First-principles data

ordered Mg0.75Cd0.25Te in P-43m, Mg-site Al, ordered alloy
functional: DD-RSH-CAM
remark: spin-orbit coupling matters here, and is left out; this method missed its lab check
transition level above valence band (+1/-1): 2.98 eV
transition level below conduction band (+1/-1): 0.38 eV

AlN(0001) with OH on three in four of the top Al atoms and H2O on the rest, recoil ejection of N from the surface, single trajectory, N bonded to 4 Al atoms of the slab and 2.87 Å lower than the highest atom, given 16.32 eV of kinetic energy along the outward normal, 1.00 nm² supercell, T = 0 K
functional: r²SCAN molecular dynamics
force pulling the N back (at 41.99 fs): 0.57 eV/Å
force pulling the N back (at 52.49 fs): 0.31 eV/Å
force pulling the N back (at 62.86 fs): 0.22 eV/Å
force pulling the N back (at 74.76 fs): 0.10 eV/Å
force pulling the N back (at 85.64 fs): 0.07 eV/Å

InF3(01-12), reaction In(OiPr)2* + F* → In vacancy + InF(OiPr)2(g) at a top In atom (originally bonded to 6 F), 1.17 nm² cell
functional: HSE06-D3(BJ)//r²SCAN+rVV10
remark: not checked against measurements; a state may be metastable
desorption energy of the etch product: 5.16 eV

surface reaction SiH3CH3* → SiH2CH3* + H* on nickel-terminated δ-Ni2Si(100) (axes b < a < c) precovered with 5.7 chlorine atoms/nm², surface cell area 1.05 nm²
functional: rev-vdW-DF2
remark: this method missed its lab check on clean surfaces' barriers; the saddle is mainly another motion than the bond's breaking
activation barrier from the adsorbed reactant: 0.37 eV
energy of the transition state relative to the gas-phase reactant: -1.11 eV
energy of the transition state less that on the clean surface, both relative to the gas: 0.50 eV

otherwise uncovered (10-10) surface of InN, reaction GeH4(g) + NH2* → NH(GeH3)* + H2(g) (exchange with a surface group; the two bonds swap partners) at a surface In atom, H adsorbed on a neighbouring N atom, 1.61 nm² slab cell
functional: RPBE//r²SCAN+rVV10
remark: not checked against measurements; the surface rearranged as it relaxed
activation barrier (from an intermediate): 1.00 eV
transition-state energy (relative to the separated reactants): 0.86 eV
reverse barrier (from an intermediate): 0.81 eV

B interstitial near the amorphous SiO2/amorphous InGaZnO4 interface, on the a-SiO2 side, 0.6 Å from interface 2, bonds to O: 3 at charge +3, 3 at charge +1
functional: HSE06 hybrid DFT
remark: one site in one model; one charge is only metastable; includes a wider rearrangement of the stack; the defect moves or rebonds away from this site; not converged with the cell's size; an unsure charge correction; this method missed its lab check
transition level above valence band of amorphous SiO2 (+3/+1): 4.35 eV
transition level below conduction band of amorphous SiO2 (+3/+1): 3.12 eV

PH3 on unpassivated, bare Au(111), undissociated, 0.86 molecules/nm²
functional: rev-vdW-DF2
remark: the same calculation in r2SCAN+rVV10 missed its lab check; the real surface's reconstruction is left out
adsorption energy (negative if bound): -0.80 eV

ZrO2(-111) (monoclinic, hydroxylated, bridging OH at 4.5 nm⁻²), surface Zr atom (bonded to 8 O; 1.9 Å below the adsorbate-free surface's top heavy atom) beside intact adsorbed Si(OEt)4, coverage 0.75 × 10¹⁴ cm⁻²
functional: r²SCAN ΔSCF on r²SCAN+rVV10 geometries
remark: its lab check passed, but had no case like this; a bond of the surface opens; less sure for a transition metal in a compound
core-level Zr 3d5/2 binding-energy shift (relative to the substrate's own line): 0.21 eV
initial-state part of the Zr 3d5/2 shift (relative to the substrate's own line): 0.18 eV
final-state (screening) part of the Zr 3d5/2 shift (relative to the substrate's own line): 0.03 eV

solid Ti2(OiPr)4Cl4, crystal of discrete molecules packed in P21/c, 2 f.u. in the primitive cell
functional: r²SCAN-D4//rev-vdW-DF2
remark: the same calculation in rev-vdW-DF2 missed its lab check on differences between like compounds; melting and decomposition are ignored; this method overstates metal-organics' vapor pressures, on average over tenfold; a very soft mode may overstate the entropy and pressure
log10 of the vapor pressure in Pa (-25 °C): -0.9

antipolar orthorhombic (Pbca) ZrO2 with Be on 3.12% of the cation sites and compensating vacancies on 1.56% of the O sites, clamped to the polar phase's (111) plane at -2% biaxial strain, in its own lowest orientation, one quasi-random Zr31BeO63 cell
functional: DFT-LDA
remark: not checked against measurements
shortest edge of the pseudocubic cell: 4.965 Å
middle edge of the pseudocubic cell: 5.009 Å
longest edge of the pseudocubic cell: 5.170 Å

rutile GeO2 in P42/mnm, O-site N paired with O-site N, charge -1, spin 1/2, about C1 symmetry, nucleus: N with 3 Ge at 1.90 to 1.92 Å, part of the defect and with the most spin
functional: HSE06 hybrid DFT
principal ¹⁴N hyperfine value (smallest in size): -7.32 MHz
principal ¹⁴N hyperfine value (middle in size): -7.74 MHz
principal ¹⁴N hyperfine value (largest in size): 114 MHz
core-polarization part of the isotropic ¹⁴N hyperfine coupling: -41.2 MHz

one Se atom on free-standing graphene with a single C vacancy whose 3 rim atoms are replaced by N, translocation transition state
functional: RPBE-D3(0) on r²SCAN+rVV10 geometries
remark: bonds of the sheet break open
net spin moment: 1 μB

perovskite CaTiO3 with 1 Na for Ca and 1 Ta for Ti in 8 formula units, one quasi-random cell, stress-free, space group P1, pseudocubic axes a ≤ b ≤ c
functional: PBEsol on r²SCAN+rVV10 geometries
remark: not checked against measurements
mean Born effective charge of Ca along a: 2.41 e
mean Born effective charge of Ca along b: 2.42 e
mean Born effective charge of Ca along c: 2.48 e
mean Born effective charge of Na along a: 1.11 e
mean Born effective charge of Na along b: 1.16 e
mean Born effective charge of Na along c: 1.06 e

O2 on chlorinated α-Al2O3(0001) exposing 5.1 terminal Cl and 5.1 bridging OH per 100 Å², undissociated, 0.73 molecules/nm²
functional: r²SCAN+rVV10
net Bader charge on the adsorbate: -0.01 e
vacuum level shift on adsorption: 0.00 eV
magnitude of the adsorbate's Hirshfeld spin moment: 2.00 μB

(10-10)-oriented GaN whose outermost Ga atoms each carry one NH2 and whose outermost N atoms each carry one H, Hf atom (bonded to 4 Cl, and to 2 N of the surface) of intact adsorbed HfCl4, coverage 1.01 × 10¹⁴ cm⁻²
functional: r²SCAN on r²SCAN+rVV10 geometries
Bader charge of Hf (ground state): 2.44 e
Bader charge of Hf (with the core hole, counting its charge): 2.45 e
adsorbate's gain of Bader electrons with the core hole (which overstates the charge transfer): 0.28

amorphous SiO2 bearing 1.4 free OH groups per nm², ligand transfer O* + SOF2 → O-SOF* + F*, which hands F to a top Si atom (originally bonded to 4 O), 1.45 nm² surface cell
functional: transition-state theory on RPBE//r²SCAN+rVV10
remark: not checked against measurements; one patch of a glass that a learned potential made; the site is in a strained three-membered ring; the surface is metastable, as it has a lower form
log10 of the rate of crossing the barrier in s⁻¹ (from the gas at 1 Torr, per free site, 150 °C): -18.6
log10 of the rate of crossing the barrier in s⁻¹ (from the gas at 1 Torr, per free site, 250 °C): -15.0
log10 of the rate of crossing the barrier in s⁻¹ (from the gas at 1 Torr, per free site, 350 °C): -12.4